First-principles data

amorphous InGaZnO4 with a low mass density of 5.53 g cm⁻³, In atom (bonded to 6 O; 2.81 Å from the defect) at an O vacancy holding two H (charge +2; as one H on metal and a hydroxyl; the missing O was bonded to 2 In and 2 Zn; nearest metals In at 1.9 Å, In at 2.1 Å, Zn at 2.4 Å, Zn at 3.1 Å and Ga at 3.6 Å)
functional: LAK on r2SCAN geometries
remark: such values missed their lab check, which had only other elements; a learned potential made the glass
C_Q(¹¹⁵In): 210 MHz

amorphous In-Ga oxide (In:Ga = 3:1), In atom (bonded to 6 O at 2.05 to 2.34 Å), defect-free, quenched sample 2
functional: r2SCAN
remark: such values missed their lab check, which had only other elements; a learned potential made the glass
C_Q(¹¹⁵In): 141 MHz
asymmetry parameter η of the electric field gradient tensor: 0.19

a-In–Ga–Zn–O with cation ratio In:Ga:Zn = 2:1:1, In atom (bonded to 5 O at 2.07 to 2.16 Å), undefected host, quenched structure no. 6
functional: HSE06 on r2SCAN geometries
remark: such values missed their lab check, which had only other elements; a learned potential made the glass
C_Q(¹¹⁵In): 207 MHz

In2O3 in the amorphous state, In atom (bonded to 6 O at 2.05 to 2.34 Å), undefected host, quenched structure no. 3
functional: HSE06 on r2SCAN geometries
remark: such values missed their lab check, which had only other elements; a learned potential made the glass
C_Q(¹¹⁵In): 230 MHz

a-In–Ga–Zn–O with cation ratio In:Ga:Zn = 2:1:2, In atom (bonded to 6 O at 2.07 to 2.64 Å), undefected host, quenched structure no. 4
functional: LAK on r2SCAN geometries
remark: such values missed their lab check, which had only other elements; a learned potential made the glass
C_Q(¹¹⁵In): 153 MHz

amorphous In-Ga-O with In:Ga = 1:1, In atom (bonded to 6 O; to 7 O without the defect; 3.28 Å from the defect) at interstitial H (charge -1; as a hydroxyl; nearest metals Ga at 2.4 Å, Ga at 2.5 Å, In at 2.7 Å, In at 2.7 Å and Ga at 2.7 Å)
functional: r2SCAN
remark: such values missed their lab check, which had only other elements; a learned potential made the glass; metals trap two of the electrons, and in HSE06 such forms are almost never as stable as charge +1; includes a lasting rearrangement of the glass
C_Q(¹¹⁵In): -166 MHz
asymmetry parameter η of the electric field gradient tensor: 0.30

a-In–Ga–Zn–O with cation ratio In:Ga:Zn = 3:1:2, In atom (bonded to 5 O and 1 H; to 5 O without the defect; 1.90 Å from the defect) at an O vacancy holding two H (charge 0; as two H on metals; the missing O was bonded to 1 In, 1 Ga and 2 Zn; nearest metals Zn at 1.9 Å, Ga at 1.9 Å, Zn at 2.2 Å, In at 2.8 Å and Ga at 3.4 Å)
functional: LAK on r2SCAN geometries
remark: such values missed their lab check, which had only other elements; a learned potential made the glass; the sign means little, as η is near 1
C_Q(¹¹⁵In): 176 MHz

amorphous In-Ga-Zn oxide (In:Ga:Zn = 10:1:1), In atom (bonded to 5 O; 2.88 Å from the defect) at interstitial H (charge +1; as a hydroxyl; nearest metals In at 2.5 Å, In at 2.6 Å, In at 2.7 Å, In at 2.9 Å and In at 3.1 Å)
functional: r2SCAN
remark: such values missed their lab check, which had only other elements; a learned potential made the glass; includes a lasting rearrangement of the glass; the sign means little, as η is near 1
C_Q(¹¹⁵In): 133 MHz
asymmetry parameter η of the electric field gradient tensor: 0.98

a-In–Ga–Zn–O with cation ratio In:Ga:Zn = 3:1:1, In atom (bonded to 6 O at 2.10 to 2.35 Å), undefected host, quenched structure no. 2
functional: HSE06 on r2SCAN geometries
remark: such values missed their lab check, which had only other elements; a learned potential made the glass
C_Q(¹¹⁵In): -280 MHz

amorphous In-Ga-Zn oxide (In:Ga:Zn = 5:1:6), In atom (bonded to 6 O; 2.65 Å from the defect) at interstitial H (charge -1; as H on metal; nearest metals Zn at 1.7 Å, Zn at 1.8 Å, In at 2.6 Å, In at 2.9 Å and Ga at 3.0 Å)
functional: LAK on r2SCAN geometries
remark: such values missed their lab check, which had only other elements; a learned potential made the glass; usually not the lowest form at this charge
C_Q(¹¹⁵In): 268 MHz